[r2SCAN+rVV10] film of NaYS2(10-14) on BaHfN2(001): work of separation = 1.14 J/m², shortest distance across = 2.49 Å, interface dipole = 2.88 eV
[DFT-r2SCAN] MnYC2 (space group Cmcm, orthorhombic) (remark: the crystal is unstable): energy given off on taking up solid Al = 0.56 eV per Al atom
[DFT-r2SCAN] Pd2Ni (space group I4/mmm, tetragonal): density = 11.03 g/cm³, energy above competing phases = 4 meV/atom, cohesive energy = 4.30 eV/atom, states at Fermi level = 0.84 per eV per atom
[r2SCAN+rVV10] film of NaBr(100) on ZnGa2O4(100): shortest distance across = 2.18 Å
[r2SCAN+rVV10] R32 Ni3Se2(10-11) on Fm-3m TaN(100): work of separation = 1.45 J/m², shortest distance across = 2.08 Å, contact potential = 1.50 eV
[r2SCAN+rVV10 with HSE06 band edges] Al(111) on top of CaO2H2(0001) (remark: this method failed a lab check: a barrier's change between two metals on one substrate): electron barrier = 3.80 eV, hole barrier = 2.34 eV
[r2SCAN+rVV10 with HSE06 band edges] RbLaO2(0001)/CaF2(111) heterojunction: valence offset (film less substrate) = 7.05 eV, conduction offset (film less substrate) = 2.30 eV
[r2SCAN+rVV10 with HSE06 band edges] SnO(001)/Si(100) heterojunction: valence offset (film less substrate) = 0.428 eV, conduction offset (film less substrate) = -0.446 eV
[r2SCAN+rVV10] Fm-3m GeTe(111) on I41/amd CaCrO4(100): work of separation = 0.331 J/m², shortest distance across = 1.95 Å, interface dipole = -0.480 eV
[r2SCAN+rVV10 with HSE06 band edges] P63/mmc Cr2AlC(0001) on P212121 BaSiO3(001) (remark: this method failed a lab check: a barrier's change between two metals on one substrate): electron barrier = 1.30 eV, hole barrier = 5.16 eV
[r2SCAN+rVV10 with HSE06 band edges] Bi(01-12) on top of ZnPtF6(01-12) (remark: this method failed a lab check: a barrier's change between two metals on one substrate): electron barrier = 0.617 eV, hole barrier = 3.65 eV
[r2SCAN+rVV10] film of RuO2(100) on TeO2(101): shortest distance across = 1.95 Å, interface dipole = 0.636 eV
[DFT-r2SCAN] PbW on amorphous ZrO2 (remark: a learned potential made the glass): work function of the parted electrode = 3.98 eV, unrelaxed work of separation = 0.225 J/m²
[r2SCAN+rVV10 with HSE06 band edges] rhombohedral MoS2(0001)/InPS4(100) heterojunction: valence offset (film less substrate) = 1.77 eV, conduction offset (film less substrate) = -0.282 eV
[r2SCAN+rVV10 with HSE06 band edges] La2SiO5(010)/Zn2V2O7(021) heterojunction: valence offset (film less substrate) = 0.600 eV, conduction offset (film less substrate) = 3.39 eV
[r2SCAN+rVV10 with HSE06 band edges] InGaO3(0001)/Rb2Te(111) heterojunction: valence offset (film less substrate) = -3.16 eV, conduction offset (film less substrate) = -2.39 eV